The (100) surface plane of cadmium zinc oxide CdZnO₂ (Pna2₁, #33) (slab thickness = 5.9 Å) was studied in DFT (PBEsol), where its EA equals 4.9 eV.
Within r2SCAN meta-GGA, In₂AlPAs₂(100) surface (I4̄m2, #119) (slab thickness = 6.2 Å) is found to have an EA of 4.6 eV.
The (010) surface plane of copper tin sulfide Cu₂SnS₃ (Fdd2, #43) (slab thickness = 17.1 Å) was studied in PBEsol+D3(BJ), where its EA equals 4.9 eV.
Within HSE06 hybrid DFT, Zr₂N₂O(101) surface (I4/mmm, #139) (slab thickness = 11.3 Å) is found to have an EA of 2.4 eV.
Within r2SCAN meta-GGA, the (010) surface plane of sodium gold iodide NaAuI₃ (C2/m, #12) (slab thickness = 8.1 Å) is found to have an EA of 5.4 eV.
Within DFT (PBEsol), a nanosheet of W₂Mo₃S₂Se₈ is found to have an EA of 3.7 eV.
Ga₂Al₃As₂Sb₃(112̄0) surface (R3m, #160) (slab thickness = 8.4 Å) was studied in TPSS, where its EA equals 4.0 eV.
The (100) surface of BaSr3Sb2O (I4mm) (5.0 Å film) was studied in HISS, where its EA equals 1.5 eV.
The (010) surface plane of lead tin sulfide PbSnS₂ (Pmmn, #59) (slab thickness = 11.7 Å) was studied in HSE06 hybrid DFT, where its EA equals 3.0 eV.
A nanosheet of VPt₃S₄Se₄ was studied in HISS (remark: doubtful), where its EA equals 5.1 eV.
Within r2SCAN+rVV10, the (100) surface of BPSe4 (I-4) (8.4 Å film) is found to have an EA of 5.3 eV.
Within optB88-vdW, Al₂SiTe(110) surface (I4̄2d, #122) (slab thickness = 6.3 Å) is found to have an EA of 5.0 eV.